DFT results

## iridium thermal ALD on the Ir(111) surface by alternating IrF$_6$ and Si$_2$H$_6$ pulses, doses: 10 Pa for 2 s then 100 Pa for 10 s, with 5 s purges
a mean-field microkinetic model on optB88-vdW//rev-vdW-DF2 (worse than guessing on published processes) results
remark: this model missed its lab check; some by-products' volatility is assumed; saturation is unsure, as dense layers rebuild the surface; self-limited growth
net Ir atom uptake per ALD cycle at 400 °C: 1.3 atoms/nm²